First-principles data

| Formula | Space group | Case | Theory | Mean transverse strain [%] |
|---|---|---|---|---|
| ordered Sn0.125Si0.875 | P3m1 | uniaxial strain ε = -1.6% along [1-100] | r²SCAN | 0.358 |
| Nb2MoZn | P4/mmm | uniaxial strain ε = -2.25% along [110] | r²SCAN | 0.813 |
| InGaAsP | P-4m2 | uniaxial strain ε = -1.5% along [001] | HSE | 0.504 |
| ordered In0.6Al0.4As | R3m | uniaxial strain ε = +3% along [0001] | r²SCAN | -0.612 |
| Ga4NP2Sb | P3m1 | uniaxial strain ε = -2% along [1-100] | r²SCAN | 0.565 |
| LiScPb2O6 | R3 | uniaxial strain ε = -0.8% along [11-20] | r²SCAN | 0.260 |
| LaAgOSe | P4/nmm | uniaxial strain ε = +1% along [001] | r²SCAN | -0.248 |
| CdZn3S3Te | P3m1 | uniaxial strain ε = +1.5% along [1-100] | HSE | -0.436 |
| tetragonal SiS2 | I-42d | +2.25% uniaxial strain along [110] | r²SCAN | -0.508 |
| Pb2Sn2S3Se | R-3m | -3% uniaxial strain along [0001] | r²SCAN | 1.035 |
| V2MoO8 | Cmm2 | uniaxial strain ε = -0.75% along [010] | r²SCAN | 0.408 |
| MgZnO2 | P-4m2 | +1% uniaxial strain along [001] | r²SCAN | -0.410 |